Calculated properties

crystal; symmetry; case; functional; remark; result
half-Heusler lithium magnesium nitride; -; neutral missing N atom, cell size N_atoms = 48; mBEEF; doubtful; total spin moment per cell 0.926 μ_B
rock salt neptunium monotelluride; -; substitutional Br impurity at the Te site, sublattice concentration 1/16; HISS; -; "total spin moment per cell 73.27 μ_B; largest local magnetic moment (spin contribution) 4.111 μ_B"
CsH6AsC2Se2; C2/c; neutral Cs vacancy, 48-atom cell; DFT-LDA; -; "total spin moment per cell 0.914 μ_B; largest local magnetic moment (spin contribution) 0.091 μ_B"
rhombohedral ordered Mg1.5Zn0.5GeO4; R-3m, rhombohedral; substitutional Sb impurity at the Ge site, sublattice concentration 1/4; DFT (PBEsol); doubtful; "total spin moment per cell 0.121 μ_B; largest local magnetic moment (spin contribution) 0.025 μ_B"